Calculated properties

compound	case	method	shortest bond from adsorbate N to surface Ir [Å]
HNEtMe adsorbed on bare Ir(111)	0.98 intact molecules per nm²	rev-vdW-DF2	2.21